First-principles data

| Crystal | Symmetry | Theory | Result |
|---|---|---|---|
| InGa3PSb3 | Pmm2 | r²SCAN | formation energy -0.26 eV per atom |
| BaSrB2Se5 | P1 | MACE-MPA-0 (machine-learned potential) | volume 30.7 Å³ per atom |